Calculated properties

| compound | symmetry | case | functional | remark | result |
|---|---|---|---|---|---|
| NbWB | Cmcm | - | optB86b-vdW | - | density of states within about 0.2 eV of the Fermi energy 0.323 states/eV per atom |
| Cu2GeS3 | Imm2 | ε_[010] = -1.5%, uniaxial | r2SCAN+SOC | - | density of states within about 0.2 eV of the Fermi energy 0.068 states/eV per atom; elastic strain energy 1.456 meV atom⁻¹; tension-positive uniaxial stress -1.688 GPa |
| CaTaN2 | R-3m | - | HISS | - | density of states within about 0.2 eV of the Fermi energy 0.247 states/eV per atom; average Fermi velocity 7.407 10⁵ m/s |
| HfCr2SiC4 | P3m1 | - | r2SCAN | doubtful: the average over energy may be far from the value at the Fermi level itself, and can even change the other way | density of states within about 0.2 eV of the Fermi energy 0.387 states/eV per atom |
| Ca3GaO | Pm-3m | +1.6% biaxial strain parallel to (001), zero out-of-plane strain | HSE06 | - | density of states within about 0.2 eV of the Fermi energy 0.512 states/eV per atom; elastic strain energy 4.512 meV atom⁻¹; mean in-plane stress σ_∥ (positive = tensile) 1.943 GPa |
| SrAuCuSi2 | I-4m2 | - | MS2 | - | density of states within about 0.2 eV of the Fermi energy 0.305 states/eV per atom |
| BaSrZn2 | P4/mmm | - | rMS-RPBEl | - | density of states within about 0.2 eV of the Fermi energy 0.715 states/eV per atom; average Fermi velocity 4.664 10⁵ m/s |
| MoNi | Pmma | - | LDA | - | density of states within about 0.2 eV of the Fermi energy 0.892 states/eV per atom; average Fermi velocity 3.272 10⁵ m/s |